First-principles data

| crystal | case | functional | remark | σ_ion (total, electron impact, 100 eV) [Å²] | σ_ion (total, electron impact, 200 eV) [Å²] | σ_ion (total, electron impact, 500 eV) [Å²] | σ_ion (total, electron impact, 1000 eV) [Å²] |
|---|---|---|---|---|---|---|---|
| gaseous GaO(OH) | name: hydroxooxogallium | binary-encounter-Bethe (BEB) theory on Hartree-Fock orbitals with an ωB97M-V threshold | not checked against measurements | 6.38 | 5.53 | 3.61 | 2.32 |
| gaseous HfF(OH)3 | name: fluorotrihydroxohafnium | binary-encounter-Bethe (BEB) theory on Hartree-Fock orbitals with an ωB97M-V threshold | not checked against measurements; Hartree-Fock's electronic state may differ from DFT's | 9.69 | 8.53 | 5.44 | 3.41 |
| gaseous SiHMe2Cl | name: chlorodimethylsilane | binary-encounter-Bethe (BEB) theory on Hartree-Fock orbitals with an ωB97M-V threshold | not checked against measurements | 11.9 | 9.21 | 5.27 | 3.16 |
| gaseous YCl3(OH2) | name: aquatrichloroyttrium | binary-encounter-Bethe (BEB) theory on Hartree-Fock orbitals with an ωB97M-V threshold | not checked against measurements; Hartree-Fock's electronic state may differ from DFT's | 14.9 | 11.7 | 6.80 | 4.11 |
| gaseous AuCl | name: gold monochloride | binary-encounter-Bethe (BEB) theory on Hartree-Fock orbitals with an ωB97M-V threshold | not checked against measurements; its ionization threshold is unsure; Hartree-Fock's electronic state may differ from DFT's | 9.25 | 7.43 | 4.43 | 2.70 |
| gaseous CrOBr2 | name: dibromooxochromium | binary-encounter-Bethe (BEB) theory on Hartree-Fock orbitals with an ωB97M-V threshold | not checked against measurements; its ionization threshold is unsure; Hartree-Fock's electronic state may differ from DFT's | 11.2 | 8.84 | 5.24 | 3.20 |
| gaseous TaBr5 | name: tantalum pentabromide | binary-encounter-Bethe (BEB) theory on Hartree-Fock orbitals with an ωB97M-V threshold | not checked against measurements; Hartree-Fock's electronic state may differ from DFT's | 21.3 | 16.1 | 9.09 | 5.43 |
| gaseous BHEt2 | name: diethylborane | binary-encounter-Bethe (BEB) theory on Hartree-Fock orbitals with an ωB97M-V threshold | not checked against measurements | 13.0 | 10.2 | 5.93 | 3.58 |
| gaseous InH2F | name: fluorodihydridoindium | binary-encounter-Bethe (BEB) theory on Hartree-Fock orbitals with an ωB97M-V threshold | not checked against measurements | 5.47 | 4.81 | 3.12 | 1.99 |
| gaseous SbO(OH)2 | name: dihydroxooxoantimony | binary-encounter-Bethe (BEB) theory on Hartree-Fock orbitals with an ωB97M-V threshold | not checked against measurements | 8.11 | 6.82 | 4.19 | 2.59 |
| gaseous CuF | name: copper monofluoride | binary-encounter-Bethe (BEB) theory on Hartree-Fock orbitals with an ωB97M-V threshold | not checked against measurements; its ionization threshold is unsure; Hartree-Fock's electronic state may differ from DFT's | 4.38 | 4.34 | 3.19 | 2.15 |
| gaseous CHF2CF2 | name: 1,1,2,2-tetrafluoroethyl radical | binary-encounter-Bethe (BEB) theory on Hartree-Fock orbitals with an ωB97M-V threshold | not checked against measurements | 6.87 | 6.46 | 4.33 | 2.78 |